orthorhombic Sn₃GeO₈ in Pmmm, N substitutional on O (NO) (site 3 of 4), 1 in 16 by r²SCAN => cell length a 3.142 Å, lattice parameter b 6.608 Å, length of lattice vector c 6.700 Å, average distance from the impurity site to the 3 nearest atoms 2.075 Å, per-atom volume change ΔV/V0 1.046 %